Computed values

We ran DFT (LDA) on FeB-type TiSi [Pnma] and found that its N(E) within ~0.2 eV of E<sub>F</sub> is 0.303 states/eV per atom.